Simulation summary

RuW17S36 (space group Amm2, #38) | HSE06 hybrid DFT | theoretical bandgap: 0.65 eV
Pb2SF2 (space group I4/mmm, #139) | HSE06 hybrid DFT | theoretical minimum direct band gap: 1.66 eV